Calculations on MgTaRuIr in F-43m, #216 with r2SCAN+D3(BJ)-ATM+SOC (remark: doubtful: it includes the strain energy of another functional's geometry) yield an E_f of -0.64 eV per atom. Calculations on Pd6In3Sn5 in Cm, #8 with r2SCAN yield an E_f of -0.44 eV per atom. With LDA, we obtain for Sc5GeSe5 in C2/m, #12 (remark: doubtful: it includes the strain energy of another functional's geometry) an E_f of -1.66 eV per atom. With PBEsol, we obtain for Mg2Pb3GeSn2Se8 in C2/m, #12 an E_f of -0.60 eV per atom. With HSE06, we obtain for Ti2Sn in I4/mmm, #139 (remark: doubtful: it includes the strain energy of another functional's geometry) an E_f of -0.34 eV per atom. Calculations on La4Ni6Pt2SiGe7 in I-42m, #121 with r2SCAN yield an E_f of -0.79 eV per atom. Calculations on La6SeSO6 in R3 with SevenNet-0 (machine-learned potential) yield an E_f of -3.10 eV per atom. With GAM, we obtain for Nb5IrRh4 in P4/mmm, #123 (remark: doubtful: it includes the strain energy of another functional's geometry) an E_f of -0.38 eV per atom. With MS1, we obtain for Zr3NbTi2Ge4 in Amm2, #38 (remark: doubtful: it includes the strain energy of another functional's geometry) an E_f of -0.79 eV per atom. Calculations on Cd2TiO4 in P4322, #95 with PBEsol yield an E_f of -1.97 eV per atom. With MACE-MPA-0 (machine-learned potential), we obtain for Sc5Ni4Zn in P4/mmm, #123 an E_f of -0.48 eV per atom. Calculations on PbSn2SSe2 in I4/mmm, #139 with vdW-DF3-opt1 (remark: doubtful: it includes the strain energy of another functional's geometry) yield an E_f of -0.53 eV per atom.